{"compound": "InPO3", "space_group": "P-421c", "method": "r2SCAN+rVV10", "effective mass of electrons [mₑ]": 0.73}
{"compound": "RbGd2CuS4", "space_group": "Cmcm", "method": "r2SCAN", "effective mass of electrons [mₑ]": 0.79}